{"compound": "cubic NiMoSi(110)", "space_group": "F-43m", "system": "film 4.0 angstroms in thickness", "method": "DFT-PBE", "surface energy [J/m2]": 1.70}
{"compound": "trigonal GeSiCSn(11-20)", "space_group": "P3m1", "system": "film 3.7 angstroms in thickness", "method": "DFT-PBE", "surface energy [J/m2]": 0.69}